When Hg2Zn3S2Se3 (space group R3m) is calculated with optB86b-vdW (remark: doubtful: it includes the strain energy of another functional's geometry), the formation energy is -0.48 eV per atom.
When rhombohedral ordered Ge1.5Si1.5C (space group R3m) is calculated with LDA, the formation energy is 0.46 eV per atom.
When Cd5S4Te (space group R3m) is calculated with SCAN+rVV10, the formation energy is -0.68 eV per atom.
We ran PBEsol on monoclinic CdLi2Se3SnTe (space group Cm) and found that its formation energy is -0.69 eV per atom.
When orthorhombic CdCu (space group Pnma) is calculated with rev-vdW-DF2 (remark: doubtful: it includes the strain energy of another functional's geometry), the formation energy is 0.06 eV per atom.
We ran rVV10 on Si3Te4 (space group R-3m) and found that its formation energy is 0.14 eV per atom.
We ran PBEsol on VMo3N4 (space group P-3m1) and found that its formation energy is -0.77 eV per atom.
We ran MACE-MPA-0+D3(BJ) (machine-learned potential) on triclinic O7Sb4 (space group P-1) and found that its formation energy is -1.56 eV per atom.
When triclinic ordered Mg0.5Zn0.5SnP1.5Sb0.5 (space group P1) is calculated with r2SCAN+SOC, the formation energy is -0.26 eV per atom.
We ran r2SCAN+SOC on orthorhombic ordered W0.5Mo0.5Ge0.5Si1.5 (space group Amm2) and found that its formation energy is -0.26 eV per atom.
We ran r2SCAN+SOC on orthorhombic ordered CsPbI2.5Br0.5 (space group Amm2) and found that its formation energy is -1.32 eV per atom.
When tetragonal Ag2LaLi4 (space group I4/mmm) is calculated with r2SCAN, the formation energy is -0.03 eV per atom.